DFT results

With r2SCAN+rVV10//rev-vdW-DF2, we obtain for solid Fe(C8H14NO)2 (C8H14NO has SMILES CC([O-])=CC(C)=NC(C)C) (molecular crystal, space group Iba2, 4 formula units per primitive cell) (remark: the same calculation in rev-vdW-DF2 missed its lab check on differences between like compounds) a sublimation enthalpy at 298 K of 141.3 kJ/mol.
With rev-vdW-DF2, we obtain for solid Cu(C5H2F7N2)2 (C5H2F7N2 has SMILES N=C(C(F)=C([NH-])C(F)(F)F)C(F)(F)F) (crystalline molecular solid, P1̄ symmetry, primitive-cell Z = 4) (remark: this method missed its lab check on differences between like compounds; this functional's sublimation energies depend on the pseudopotentials) a sublimation enthalpy at 298 K of 113.4 kJ/mol.